Computed values

formula	space group	case	theory	remark	result
wurtzite ZnO	P63mc	As on Zn's site, net spin 0 μB at charge +3 and 1 μB at charge +2	HSE06	one charge is never the lowest (negative U); such values missed their lab check	Franck–Condon relaxation energy in charge state +3 after a vertical transition from charge state +2 1.51 eV; S (q = +3, from the q = +2 geometry) 30; effective vibrational energy ħΩ of the charge +3 state along the +3/+2 configuration coordinate 48 meV; effective vibrational energy ħΩ of the charge +2 state along the +3/+2 configuration coordinate 31 meV
the aqueous cleavage of the Ga-O bond of Ga(OH)F(H2O)-OGa(OH)2(H2O) (a cluster model of Ga2O3) by acid hydrolysis with H3O⁺	-	3 further explicit waters, etchant at 1 mol/L, hydrolysis	ωB97M-V/C-PCM//B3LYP-D4	this method missed its lab check; the metal has fewer neighbors than in many solids, so may react far more easily than its film; the metal may hold too few waters; ωB97M-V's barriers on metals are below measured ones; forms with a further bridge, which can be much lower, were left out	activation free energy at 25 °C (largest rise from the reactants or any earlier minimum) 66.3 kJ mol⁻¹; log10 of the per-bond transition state theory rate in s⁻¹ at 25 °C in 1 M etchant 1.2
β-Si3N4(0001) with a NH2 coverage of 6.0 nm⁻² and a NH coverage of 6.0 nm⁻²	-	etch step (*N)2Si(OH)2 + H2O(g) + NH3(g) → (*N)Si(OH)3 + *NH + NH3(g) (H2O breaking the Si-N back bond, with NH3 as the proton's relay; once the site has reacted with 1 H2O; the site also has a dative bond to *NH2), 1.50 nm^2 surface supercell	HSE06-D3(BJ)//r2SCAN+rVV10	not checked against measurements	initial-state coadsorption energy E_coads for both molecules (negative values indicate binding) -0.97 eV
substitutional Zr on the S site in freestanding 2H-MoS2 monolayer	-	-	rev-vdW-DF2	such values missed their lab check	donor level (+/0) above Ev 0.09 eV; donor level (+/0) below Ec 1.64 eV; Fermi-level position of the +1/0 charge-state transition, with the vacuum level as zero -6.07 eV; acceptor level (0/-) above Ev 2.10 eV; acceptor level (0/-) below Ec -0.37 eV; Fermi-level position of the 0/-1 charge-state transition, with the vacuum level as zero -4.06 eV
α-quartz SiO2	P3221	Ga on Si's site next to interstitial K, charge 0, atom: K with 8 O at 2.38 to 3.09 Å, 1 Ga at 2.98 Å and 1 Si at 2.98 Å, part of the defect	PBEsol ΔSCF on r2SCAN geometries	such values missed their lab check, which had only other elements	K 2p binding energy minus that of interstitial potassium in charge state +1 -1.06 eV
aqueous cleavage of the In-O bond of [In(OH)3-OSi(OH)3]⁻ (a cluster model of a silicate of In) by HF with H3O⁺	-	3 more waters included explicitly, 1 mol dm⁻³ etchant with its components already associated, metal first takes up the new ligand	ωB97M-V/SMD//B3LYP-D4	this method missed its lab check; includes the metal's uptake of water; the metal may hold too few waters; forms with a further bridge, which can be much lower, were left out	Gibbs energy change ΔG for forming the prereaction complex from the separated reactants at 25 °C -105.6 kJ mol⁻¹; ΔG‡(TS1) vs. separated reactants (In–F formation, 25 °C) -80.2 kJ mol⁻¹
[Hf(C6H4O2)2(OH)2]²⁻(aq)	-	distorted octahedral, singlet, ligand bound by 4 phenolic O; ligand, in any protonation state: catecholate	ωB97M-V/SMD//B3LYP-D4 with no outer waters	-	lowest Wiberg bond order from Hf to the ligand's phenolic O 0.52; highest Wiberg bond order from Hf to the ligand's phenolic O 0.55; WBI(Hf–OH) 0.74
Hf0.5Zr0.5O2 on SiO2/Si(001)	-	O vacancy (charge 0; 2.8 Å into the amorphous Hf0.5Zr0.5O2 from the SiO2/Hf0.5Zr0.5O2 interface nearest the channel's lower face; nearest its centre are Hf at 2.1 Å, Zr at 2.1 Å and Zr at 2.3 Å) in a stack	PBEsol on HSE06 geometries	atoms' shifts narrowly missed their lab check; one small model of the interface	defect-induced initial-state Hf 4f core-level shift for one atom 3.6 Å from the defect center -0.01 eV; initial-state ΔBE(O 1s) due to the defect (avg. of 2 atoms, 3.7 Å from defect center) 0.00 eV; defect-induced initial-state O 1s core-level shift for one atom 3.9 Å from the defect center 0.00 eV
CCHCHCC on O/Rh(211) at an O precoverage of 16.9 atoms/nm²	-	cell cross-section 1.07 nm^2	rev-vdW-DF2	the surface itself rearranges; the layer rearranges into a higher form than its reference, and a lower one may exist; the layer has a lower arrangement that the search missed; may include a further rebuilding of the surface; the layer is metastable	q_ads (Bader) -0.49 e; work function change upon adsorption, ΔΦ -0.31 eV; top harmonic vibrational frequency of the adsorbed species 3088 cm-1
reaction [Co(C2H8N2)(H2O)4]³⁺ ⇌ [Co(C2H8N2)(OH)(H2O)3]²⁺ + H⁺ in aqueous solution	-	ligand, in any protonation state: ethylenediamine	r2SCAN-D4/SMD//B3LYP-D4 with 12 explicit outer waters	the same calculation in ωB97M-V/SMD missed its lab check; the method's mean absolute error on like measurements is 2.6 log units	acid dissociation exponent at 25 °C 2.5
F-covered monoclinic HfO2(-111), 18.3 F atoms/nm²	-	reaction Hf* + 4 F* + 4 H2(g) → Hf vacancy + HfH4(g) + 4 HF(g) at a top Hf atom (originally bonded to 6 F; already out on the surface, 6.3 Å from its lattice site), 1.31 nm² cell of a rebuilt version of the surface	r2SCAN+rVV10	this method missed its lab check on which materials etch; the last uptake includes an O atom's return to its site; the surface has many rebuilt forms, and lower ones may exist; the surface is metastable, as it has a lower form	ΔE_rxn per atom removed (overall reaction) 12.22 eV
Hf0.5Zr0.5O2:(La,H) in the polar Pca2₁ phase, 6.25% cation-site La and 3.12% anion-site H	-	mechanically free, single Hf15Zr15La2O62H2 SQS, monodomain, long axis as 1, polarization as 3, sign of P taken from the fluorite reference	r2SCAN+rVV10	not checked against measurements	d33 -2.8 pm/V; d31 -2.7 pm/V; d32 -2.4 pm/V; d15 -2.9 pm/V; d24 6.6 pm/V; d33,f with in-plane substrate clamping, along c -4.41 pm/V